Computed values

crystal, theory, remark, result
AlAs(110) contacted by Ni3Se2(10-11), r2SCAN+rVV10 with HSE06 band edges, this method failed a lab check: a barrier's change between two metals on one substrate, Schottky barrier to the conduction band 0.64 eV; Schottky barrier to the valence band 1.34 eV
Zn on GaP(001), r2SCAN with HSE06 band edges, this method failed a lab check: a barrier's change between two contacts on one III–V crystal; this method failed a lab check: a barrier's change between two nitrides or other such compounds on Si or Ge, Schottky barrier to the conduction band 1.32 eV; Schottky barrier to the valence band 0.92 eV
Se(10-10) contacted by Nb2Se(100), r2SCAN+rVV10 with HSE06 band edges, this method failed a lab check: a barrier's change between two metals on one substrate, Schottky barrier to the conduction band 1.11 eV; Schottky barrier to the valence band 0.47 eV
TaPd3 on BAs(001), r2SCAN with HSE06 band edges, this method failed its lab check, Schottky barrier to the conduction band 1.49 eV; Schottky barrier to the valence band 0.27 eV
"Mo3Si deposited on Si(110), with segregated In", r2SCAN with HSE06 band edges, this method failed its lab check, Schottky barrier to the conduction band 0.50 eV; Schottky barrier to the valence band 0.62 eV
ZrS2(0001) contacted by ZrSi2(001), r2SCAN+rVV10 with HSE06 band edges, this method failed a lab check: a barrier's change between two metals on one substrate, Schottky barrier to the conduction band 0.22 eV; Schottky barrier to the valence band 1.46 eV
a-Zr0.9Al0.1O1.67N0.19/GaN interface, r2SCAN with hybrid band edges, a learned potential made the glass; this method failed a lab check: barrier for electrons, electron barrier height 1.103 eV
CaAl4O7(100) contacted by TaO2(110), r2SCAN+rVV10 with HSE06 band edges, this method failed a lab check: a barrier's change between two metals on one substrate, Schottky barrier to the conduction band 1.91 eV; Schottky barrier to the valence band 3.97 eV
CaGe2O5(010) contacted by FePt(101), r2SCAN+rVV10 with HSE06 band edges, this method failed a lab check: a barrier's change between two metals on one substrate, Schottky barrier to the conduction band 1.02 eV; Schottky barrier to the valence band 3.65 eV
BeSiN2(010) contacted by LaH2(111), r2SCAN+rVV10 with HSE06 band edges, this method failed a lab check: a barrier's change between two metals on one substrate, Schottky barrier to the conduction band 3.00 eV; Schottky barrier to the valence band 3.50 eV
"LuSi deposited on Si(001), with segregated Te", r2SCAN with HSE06 band edges, this method failed its lab check, Schottky barrier to the conduction band 0.29 eV; Schottky barrier to the valence band 0.83 eV
Zr5Si3 on GaSb(001), r2SCAN with HSE06 band edges, this method failed a lab check: a barrier's change between two contacts on one III–V crystal; this method failed a lab check: a barrier's change between two nitrides or other such compounds on Si or Ge, Schottky barrier to the conduction band 0.49 eV; Schottky barrier to the valence band 0.04 eV